Simulation summary

| crystal | space group | theory | theoretical VBM–CBM gap [eV] |
|---|---|---|---|
| barium lead zirconium oxide (BaPbZr2O6) | Cmcm, No. 63 | HSE06@PBE | 4.49 |